Calculated properties

| Crystal | Symmetry | System | Functional | Remark | Result |
|---|---|---|---|---|---|
| BaCu2SiTe4 | I222 | - | DFT-PBEsol | - | formation enthalpy -0.42 eV/atom |
| Au6InSb | Pmm2 | - | r2SCAN+SOC | doubtful: the k-mesh, or the interpolation on it, may be too coarse | electronic DOS in a window of about ±0.2 eV centered on the Fermi energy 0.297 states/eV per atom |
| NiAg5In4 | C2/m | (001) biaxial strain, ε = -1.2% | DFT (r2SCAN) | - | longest Ni–neighbour distance in the first coordination sphere 2.820 Å; strain perpendicular to the (001) plane 1.235 % |
| CuPtF6 | P-1 | - | DFT-PBEsol | doubtful: the gap is so narrow that the bands may be crossed or inverted | calculated electronic band gap 0.04 eV |
| CrTa4NbGe6 | P2/m | - | r2SCAN+rVV10 | - | net magnetization 0.24 μ_B/atom |
| Rb2Ag2HfTe4 | C2/m | - | SCAN | doubtful: the gap is so narrow that the bands may be crossed or inverted | calculated minimum direct energy gap 0.018 eV |
| Rb2NiCl5 | I4mm | - | DFT-PBEsol | - | formation enthalpy -1.33 eV/atom |
| Ta2Zn3Al3 | Pmmm | - | PET-OMat-S (machine-learned potential) | - | lowest ω_opt(Γ) (< 0 if imaginary) 96.07 cm-1 |
| In6PBi2Sb3 | Cm | +1% uniaxial strain along [001] | DFT (r2SCAN) | - | electronic DOS in a window of about ±0.4 eV centered on the Fermi energy 0.075 states/eV per atom; energy relative to the unstrained structure 0.544 meV per atom; axial stress under uniaxial loading (tensile positive) 0.519 GPa |
| ordered CdS0.4Se0.2Te0.4 | Cm | - | BLYP+D3(BJ) | - | formation enthalpy -0.53 eV/atom |
| SrGeZnSb2 | Cmc21 | - | DFT-PBEsol | - | R at 589 nm 55.10 %; index of refraction at 589 nm 3.889; imaginary part of the refractive index at 589 nm 3.278; index of refraction at 193 nm 0.653; imaginary part of the refractive index at 193 nm 2.119 |
| C16H4Br4N4 | P-1 | under biaxial strain of +3.6% in the (100) plane, other dimensions fixed | r2SCAN+D4 | doubtful | electron effective mass 2.75 m0 |
| Zn2HgS2Te | I-4m2 | at 6 GPa | hybrid DFT (HSE06) | - | calculated electronic band gap 1.54 eV |
| ruthenium dioxide | P42/mnm | shear strain of +1.5% between the [110] and [001] directions | DFT (LDA) | - | electronic DOS in a window of about ±0.2 eV centered on the Fermi energy 0.573 states/eV per atom; energy relative to the unstrained structure 0.828 meV per atom; stress in shear 1.761 GPa |
| La4Ti3O12 | R-3 | (11-20) biaxial strain, ε = -2% | DFT-PBEsol | - | electron effective mass 1.29 m0 |
| cupric oxide | P42/mmc | (110) biaxial strain, ε = +1.5% | r2SCAN-L | - | electronic DOS in a window of about ±0.2 eV centered on the Fermi energy 0.566 states/eV per atom; Fermi-surface average of v_F 2.907 10⁵ m/s; energy relative to the unstrained structure 1.966 meV per atom; mean biaxial stress (tension positive) 1.938 GPa |
| CrPt5 | Pm | - | DFT (r2SCAN) | - | net magnetization 0.00 μ_B/atom |
| Ti2TaW6 | C2/m | - | DFT (r2SCAN) | - | average volume per atom 16.1 Å³/atom |
| Ti5Al3C | P63/mcm | lattice parameters set to Zr5Al3C values | DFT (r2SCAN) | - | electronic DOS in a window of about ±0.4 eV centered on the Fermi energy 0.952 states/eV per atom |
| Sn2GeC5 | Amm2 | - | PET-MAD-S 1.6 (machine-learned potential) | - | formation enthalpy 1.09 eV/atom |
| VMoNi8 | P4/m | - | DFT-PBEsol | - | bulk elastic modulus 246 GPa |
| WHfS2Se2 | P3m1 | - | SCAN | - | calculated electronic band gap 0.00 eV |
| LiFeSe2 | I41/amd | - | DFT-PBEsol | - | formation enthalpy -0.50 eV/atom |
| ordered PbSe0.8Te0.2 | P-3m1 | - | DFT (r2SCAN) | doubtful: it includes the strain energy of another functional's geometry | formation enthalpy -0.51 eV/atom |
| ordered TiSnS3.5Se0.5 | P3m1 | lattice parameters set to Hf2Sn2S7Se values | vdW-DF3-opt2 | - | calculated minimum direct energy gap 0.374 eV |
| Ti3ZrO | Pm-3m | - | DFT-PBEsol | - | bulk elastic modulus 150 GPa |
| Mg3Zn3Se5Te | P3m1 | - | DFT-PBEsol | - | G_H 18.80 GPa; Young's modulus E in the Hill approximation 50.39 GPa; elastic stiffness c11 79.44 GPa; elastic stiffness c12 41.60 GPa; elastic stiffness c13 34.87 GPa |
| BaCdZn2 | R3m | - | DFT (r2SCAN) | - | volumetric mass density 5.873 g/cc; ⟨d_NN⟩ 2.888 Å; lattice parameter a 4.524 Å; c lattice constant 18.21 Å; average of the 6 shortest interatomic distances from the Cd site 2.797 Å |
| TaWAl6 | C2/m | - | DFT-PBEsol | - | electronic DOS in a window of about ±0.2 eV centered on the Fermi energy 0.410 states/eV per atom |
| NbPdSi | Pnma | +1% [100] uniaxial strain | WC | - | calculated electronic band gap 0.00 eV |
| SrCd2Bi2 | P-3m1 | - | DFT (LDA) | - | electronic DOS in a window of about ±0.2 eV centered on the Fermi energy 0.059 states/eV per atom; G_H 13.15 GPa; Young's modulus E in the Hill approximation 35.89 GPa; elastic stiffness c11 75.06 GPa; elastic stiffness c12 34.51 GPa; elastic stiffness c13 28.91 GPa |
| molybdenum mononitride | Pm-3m | - | hybrid DFT (HSE06) | doubtful: it includes the strain energy of another functional's geometry | energy relative to the P63/mmc phase 67.02 meV per atom |